DFT results

the gas-phase ion-pair formation e⁻ + SnMe3(OSiH3) → SnMe2(OSiH3)⁺ + CH3⁻ + e⁻ was studied in r2SCAN-D4//ωB97X-D3(BJ) (remark: not checked against measurements), where its thermochemical threshold energy at 0 K equals 9.58 eV. Within r2SCAN-D4//ωB97X-D3(BJ), the gas-phase ion-pair dissociation e⁻ + TiHCl$_{3}$ → TiHCl$_{2}$⁺ + Cl⁻ + e⁻ (remark: not checked against measurements; a ground state's spin is unsure) is found to have a thermochemical threshold energy at 0 K of 9.32 eV. Within PBE0-D3(BJ)//ωB97X-D3(BJ), the gas-phase dissociative ionization e⁻ + Sc(SH) → Sc + SH⁺ + 2 e⁻ (remark: not checked against measurements; a ground state's spin is unsure) is found to have a thermochemical threshold energy at 0 K of 13.71 eV. Within PBE0-D3(BJ)//ωB97X-D3(BJ), the ion-pair process e⁻ + RhH(CO)$_{4}$ → [RhH(CO)$_{3}$]⁻ + [CO]⁺ + e⁻ (gas phase) (remark: not checked against measurements) is found to have a thermochemical threshold energy at 0 K of 13.58 eV.